Calculated properties

Compound, Space group, System, Theory, Remark, Result
CsReO4, Fddd, "W substituting for Re, 1 in 4", DFT-PBE, -, net spin magnetisation per cell 1 Bohr magnetons; largest on-site spin moment 0.201 Bohr magnetons
Ge3Si3N8, P-6, "neutral Ge vacancy, 42-atom cell", DFT-PBEsol, doubtful, net spin magnetisation per cell 4 Bohr magnetons; largest on-site spin moment 0.667 Bohr magnetons
LaP3O9, C2221, "N substituting for O (site 4 of 5), 1 in 18", DFT-PBEsol, -, net spin magnetisation per cell 1 Bohr magnetons
ordered Mg0.125Zn0.875O, P3m1, "neutral Zn-site vacancy (V_Zn) (site 6 of 7), supercell of 48 atoms", revPBE, "doubtful: the moment doesn't fit the electron count, so bands are partly filled on this k-mesh", net spin magnetisation per cell 1.802 Bohr magnetons; largest on-site spin moment 0.379 Bohr magnetons
ZrPtS2Se2, -, "Cl substituting for Se (next to 1 Pt and 2 Zr) in a sheet, 8.33% Cl", DFT-PBEsol, doubtful, net spin magnetisation per cell 0.480 Bohr magnetons; largest on-site spin moment 0.056 Bohr magnetons
willemite-II trisilicon tetranitride, -, "neutral Si-site vacancy (V_Si), supercell of 28 atoms", DFT-r2SCAN, -, net spin magnetisation per cell 4 Bohr magnetons
NbSbO5, Cc, "neutral Nb-site vacancy (V_Nb), supercell of 28 atoms", BLYP, -, net spin magnetisation per cell 5 Bohr magnetons; largest on-site spin moment 1.466 Bohr magnetons
alpha-aluminum(III) oxide, R-3c, "N on the O site (N_O), 1 out of 24", DFT-PBE, -, net spin magnetisation per cell 1 Bohr magnetons; largest on-site spin moment 0.512 Bohr magnetons
defect chalcopyrite CdAl2S4, I-4, "Au substituting for Cd, 1 in 5", DFT-PBEsol, -, net spin magnetisation per cell 1 Bohr magnetons; largest on-site spin moment 0.238 Bohr magnetons
zinc tin trioxide, C2/m, "N on the O site (N_O) (next to 2 Sn and 1 Zn), doped with 16.7% nitrogen", DFT-PBEsol, -, net spin magnetisation per cell 1 Bohr magnetons; largest on-site spin moment 0.522 Bohr magnetons
LaYTa2O8, C2, "neutral Ta-site vacancy (V_Ta) (site 1 of 2), supercell of 24 atoms", AM05, -, net spin magnetisation per cell 5 Bohr magnetons; largest on-site spin moment 1.085 Bohr magnetons
monoclinic caustic soda, -, "F on the O site (F_O), 25% F-doped, under +0.75% (010) epitaxial strain", DFT-r2SCAN, -, net spin magnetisation per cell 1 Bohr magnetons; largest on-site spin moment 0.364 Bohr magnetons